First-principles data

When C$_5$GeSi$_4$Sn$_2$ [P3m1] (+2% (0001) biaxial strain) is calculated with rev-vdW-DF2, the cell length a is 3.237 Å, the c lattice constant is 19.13 Å, the calculated density is 4.617 g cm⁻³, the average nearest-neighbor distance is 2.005 Å, the shortest center-to-vertex distance in the Sn coordination polyhedron is 2.084 Å and the d$_{max}$ from Sn to its first coordination shell is 2.287 Å.